DFT results

alpha-quartz silicon dioxide, (Ge(Si)–N(O)) defect complex, charge -1, atom: N with 1 Si at 1.63 Å and 1 Ge at 1.72 Å, part of the defect by PBEsol ΔSCF on r2SCAN geometries (remark: such values missed their lab check) => N 1s binding energy minus that of nitrogen substituting for oxygen in charge state -1 0.54 eV